DFT results

Compound, Space group, experiment, Functional, Remark, E_form [eV per atom]
monoclinic TaNi3, -, -, GGA-PBEsol, -, -0.39
CrF2 (chromous fluoride), "P2_1/c, #14", formation enthalpy -778 kJ/mol (298 K), r2SCAN+D3, D3 may have made this false, -2.71
rock-salt muriate of potash, "Fm-3m, #225", formation enthalpy -436.7 kJ/mol (cubic), GGA-PBEsol, -, -2.00
NaH, Fm-3m, "formation enthalpy -56 kJ/mol (298 K, calorimetry)", BEEF-vdW, -, -0.23